First-principles data

Crystal, Symmetry, System, Functional, Remark, Result, experiment
Y3InAlN5, R3m, on the lattice of Sc3InAlN5, DFT-r2SCAN, -, hole eff. mass (directional harmonic avg.) 0.674 m0, -
TaReTe4, #59, -, rev-vdW-DF2, doubtful, hole eff. mass (directional harmonic avg.) 1.406 m0, -
C4Br4S3, #2, -0.75% (010) biaxial strain, rVV10, doubtful, hole eff. mass (directional harmonic avg.) 2.816 m0, -
AgC6F5, #63, under +1.12% shear between [001] and [100], DFT (LDA), -, hole eff. mass (directional harmonic avg.) 1.052 m0, -
C5H5NO, P41212, at 2 GPa, MS1, -, hole eff. mass (directional harmonic avg.) 3.402 m0, -
CsSr2BiO5, #71, lattice parameters set to RbSr2BiO5 values, LAK, doubtful, hole eff. mass (directional harmonic avg.) 2.710 m0, -
Li2Al2GeO6, #12, -, DFT-r2SCAN, -, hole eff. mass (directional harmonic avg.) 2.054 m0, -
La2Pd2O7, #227, -, r2SCAN+rVV10, -, hole eff. mass (directional harmonic avg.) 1.733 m0, -
Ba4PbO5, #87, -, BLYP, doubtful, hole eff. mass (directional harmonic avg.) 0.893 m0, -
MgCdSSe, #160, lattice parameters set to MgZnSSe values, DFT-r2SCAN, -, hole eff. mass (directional harmonic avg.) 0.478 m0, -
C16H8Br2N2O2, #14, -, rVV10, -, hole eff. mass (directional harmonic avg.) 4.287 m0, -
thortveitite-type In2Si2O7, -, -4.5% (010) biaxial strain, DFT-PBEsol, doubtful, hole eff. mass (directional harmonic avg.) 2.035 m0, -
CsK2TlCl4, #10, -, WC, -, hole eff. mass (directional harmonic avg.) 1.742 m0, -
KAl2TaO6, #148, -, DFT-PBEsol, doubtful, hole eff. mass (directional harmonic avg.) 1.968 m0, -
Na3Ba3As2Bi, #189, at 4.5 GPa, DFT (LDA), -, hole eff. mass (directional harmonic avg.) 0.205 m0, -
KCaClBr2, #63, -, DFT-PBEsol, -, hole eff. mass (directional harmonic avg.) 1.262 m0; G_VRH 11.14 GPa; Hill-averaged Young's modulus 28.63 GPa; Poisson's ratio (Voigt–Reuss–Hill average) 0.286; longitudinal sound velocity v_l (polycrystalline) 3.475 km s⁻¹, -
PbS, #160, -, DFT-r2SCAN, -, hole eff. mass (directional harmonic avg.) 0.609 m0, PbS (Fm-3m): hole mass 0.1 m_e (approximate)
SnSiGeO6, #1, "+2.4% biaxial strain in (010), no Poisson relaxation", DFT-r2SCAN, doubtful, hole eff. mass (directional harmonic avg.) 4.400 m0, -
CdMg4SeTe4, #44, -, DFT-r2SCAN, -, hole eff. mass (directional harmonic avg.) 0.487 m0; G_VRH 14.16 GPa; Hill-averaged Young's modulus 37.98 GPa; Poisson's ratio (Voigt–Reuss–Hill average) 0.341; longitudinal sound velocity v_l (polycrystalline) 3.795 km s⁻¹, -
Mg2C3, #58, -, rSCAN, doubtful, hole eff. mass (directional harmonic avg.) 1.247 m0, -
Na2LiWO3H3, #146, -, DFT-PBEsol, doubtful, hole eff. mass (directional harmonic avg.) 7.916 m0, -
C8H4N2S2, P21/c, -, r2SCAN+rVV10, -, hole eff. mass (directional harmonic avg.) 2.330 m0, -
4H-SiC, #186, under +2.4% shear between [1-100] and [0001], DFT-PBEsol, -, hole eff. mass (directional harmonic avg.) 0.647 m0; E_strain 2.918 meV atom⁻¹; τ_shear 3.777 GPa, "unstrained SiC (4H, P63mc): hole mass 1 m_e (density-of-states)"
C12H36Cl12O6S6Tc3, #2, at 3 GPa, r2SCAN+rVV10, doubtful, hole eff. mass (directional harmonic avg.) 4.514 m0, -